Q: What does GGA-PBEsol give for the (110) surface of Fe2Al (I41/amd) (7.6 Å film)?
A: The net spin moment is 1.5 μ_B/atom.

Task: estimate the PET-OMat-S (machine-learned potential) result for MnZr$_6$Si$_2$ (No. 189).
Answer: Voigt–Reuss–Hill shear modulus 49.60 GPa, E$_{Hill}$ 129.7 GPa, elastic tensor component C$_{11}$ 177.9 GPa, elastic tensor component C$_{12}$ 72.45 GPa, elastic tensor component C$_{13}$ 91.72 GPa and elastic tensor component C$_{33}$ 145.1 GPa

Q: What does HSE06 hybrid DFT give for Co$_3$IrRu(010) (No. 44) (d$_{slab}$ = 5.3 Å)?
A: The computed band-gap energy is 0.0 eV.

Q: What does GGA-PBEsol give for a neutral Ni vacancy (V$_{Ni}$) in Ni$_2$H (No. 164) (supercell size: 27 atoms) (remark: doubtful)?
A: The total magnetization of the cell is 2.559 Bohr magnetons.

Q: What does HSEsol give for Al$_{15}$AgNi$_2$Ti$_3$ (No. 8)?
A: The volume is 15 Å³/atom.

Task: estimate the HSE06 hybrid DFT result for the (100) surface of LaPt2ZnSi (P4/nmm) (4.2 Å film).
Answer: workfunction 3.6 eV

Q: What does GGA-PBEsol give for Hf substituting for Mg in rock-salt MgSe (Fm-3m) (1 in 16) (remark: doubtful)?
A: The ΔE$_{sub}$ is 2.1 eV.

Q: What does HSE06 hybrid DFT give for FeAsO$_4$ (No. 2)?
A: The unit cell dimension a is 5.421 Å, the lattice parameter b is 5.511 Å and the unit cell dimension c is 6.541 Å.

Task: estimate the r2SCAN meta-GGA result for YLaAsSb(11$\bar{2}$0) (No. 160) (d$_{slab}$ = 4.3 Å).
Answer: electron affinity χ 3.2 eV

Task: estimate the r2SCAN+D3(BJ)-ATM result for a neutral P vacancy (V$_{P}$) in ThBaP$_2$O$_8$ (No. 15) (supercell size: 48 atoms) (remark: doubtful: the cell isn't fully relaxed).
Answer: total magnetization of the cell 1 Bohr magnetons and maximum local spin moment 0.339 Bohr magnetons

Task: estimate the r2SCAN+rVV10 result for a neutral O interstitial in SrScPO (Pmc21) (32-atom cell, from the pure elements).
Answer: formation energy -2.7 eV

Q: What does GGA-PBEsol give for a (11$\bar{2}$0) surface slab of CuSrBaGe (thickness ≈ 9 Å, indices referred to the ordered cell, Li substituted for the outermost Ba)?
A: The workfunction is 3.1 eV.